HSE06 hybrid DFT predicts that the (001) surface of cesium silver chloride (CsAgCl2) (P4/nmm) (9.7 Å film) has a surface formation energy of 0.08 J/m2.
r2SCAN meta-GGA gives Lu2ZrTiO7 (Imma) a mean atomic volume of 12.1 A^3/atom.
r2SCAN meta-GGA gives a neutral Bi vacancy (site 2 of 2) in Cs3RbAg2Bi2 (Pm) (32-atom cell) an average outward movement of the atoms coordinating the defect site of -0.113 Å and a largest displacement magnitude among host-lattice atoms of 0.763 Å.
DFT (PBEsol) gives a neutral missing Pt atom (site 4 of 5) in MgHfPt14 intermetallic (P4/mmm) (32-atom cell) an electronic density of states near the Fermi level (within about 0.4 eV) of 1.049 states/eV per atom.
PBEsol+SOC predicts that terbium rhodium germanide (TbRh2Ge2) (I4/mmm) has an electronic density of states near the Fermi level (within about 0.2 eV) of 1.781 states/eV per atom, a largest on-site spin moment of 5.644 μB and a maximum on-site orbital magnetic moment (absolute value) of 1.707 μB. When it is measured, the ordered moment is 9.4 μB (for Tb).
r²SCAN+D3(BJ) predicts that a sheet of CaC12 (P6/mmm) (3 layers) has a computed energy gap of 0.00 eV. When bulk CaC12 (simple cubic) is measured, the band gap is 0 eV (a metal, no gap).
PET-OMAD-S (machine-learned potential) predicts that CdGaSbSe (R3m) has a formation enthalpy of -0.34 eV atom⁻¹.
HSE06 hybrid DFT gives the (100) surface of yttrium iron boride (YFeB) (P4/nmm) (7.0 Å film) a computed energy gap of 0.00 eV.
r2SCAN meta-GGA gives the (10-10) surface of rubidium lithium chromium iodide (Rb2LiCrI6) (P-3m1) (6.8 Å film) an EA of 4.12 eV.
vdW-DF2 predicts that Sb substituting for Ge in La2Rh3Ge (P63/mmc) (1 in 6) (remark: doubtful: it includes the strain energy of another functional's geometry) has a substitution energy of -0.04 eV.
rev-vdW-DF2 gives tantalum tungsten telluride (Ta2WTe6) (C2/m) a formation enthalpy of -0.23 eV atom⁻¹.
r²SCAN+rVV10 predicts that rhenium cadmium germanide (Re3CdGe2) (P6/mmm) has a computed energy gap of 0.00 eV.
r2SCAN meta-GGA gives a neutral Ge-on-Pd antisite (5-fold site) in La2Pd3AgGe4 (P-4m2) (30-atom cell, from the pure elements) an energy of formation of 1.06 eV.
r²SCAN+D3(BJ)-ATM gives a Si atom occupying a N lattice site in Zr2N2Se (P63/mmc) (1 in 16) a substitution energy of 6.81 eV.
rigid-ion Morse (force field) gives BaSrCo3O5 (Imm2) (remark: doubtful: it relaxed to a cell whose proportions differ from the given one's by over 8%) a mean atomic volume of 13.8 A^3/atom.
r2SCAN meta-GGA predicts that Zr2SiGeO8 (I-4m2) has a mean atomic volume of 11.4 A^3/atom.